Simulation summary

Formula & Space group & System & Functional & Result \\
\hline
Zr2Ti3NbN6 & Pmm2 & neutral Ti-on-Zr antisite (site 2 of 2), 48-atom cell & HISS & density of states within about 0.4 eV of the Fermi energy 0.320 states/eV per atom \\
Ti3In & Fm-3m & neutral N interstitial, 32-atom cell & HSE06 & density of states within about 0.4 eV of the Fermi energy 0.530 states/eV per atom; spin polarisation near the Fermi level -22.12 %; maximum local spin moment 1.701 Bohr magnetons \\